We ran DFT-PBEsol on ordered Sn2ZnS1.5Se1.5 (C2/m, no. 12) (under 6 GPa pressure) and found that its density of states within about 0.4 eV of the Fermi energy is 0.211 states/eV per atom.
We ran HSE12s on AsSb (C2/c, no. 15) (remark: doubtful: the cells may differ in a second way, such as a distortion that only some of them made, so their differences needn't come from the stated change) and found that its density of states within about 0.4 eV of the Fermi energy is 0.122 states/eV per atom.
We ran DFT-r2SCAN on Ba3GaIn2Mg3 (P-62m, no. 189) (under biaxial strain of +1% in the (11-20) plane) and found that its out-of-plane strain ε_⊥ for the (11-20) orientation is -0.994 %.
When Na2ZnSnSe4 (I-42m) (at 2 GPa) is calculated with DD-RSH-CAM, the calculated energy gap is 2.70 eV.
We ran DFT-r2SCAN on NiRu7 (P-6m2, no. 187) (under biaxial strain of -1% in the (10-10) plane) and found that its cell length c is 4.191 Å, its calculated density is 12.16 g/cm^3, its mean nearest-neighbour distance is 2.591 Å, its shortest center-to-vertex distance in the Ru coordination polyhedron is 2.573 Å, its longest Ru–X distance (X = first-shell neighbor) is 2.791 Å and its out-of-plane strain ε_⊥ for the (10-10) orientation is 0.787 %.
When ordered Sn3.5Ge2.5C (Cm, no. 8) is calculated with DFT-r2SCAN, the E_form is 0.40 eV per atom.
When ordered Sn0.5Ge0.5Sc2Te4 (R3m, no. 160) is calculated with DFT-r2SCAN, the average electron effective mass is 0.87 m_0.
When BaFeLuO6Sr (F-43m, no. 216) is calculated with MACE-MPA-0 (machine-learned potential), the bulk modulus B is 121 GPa.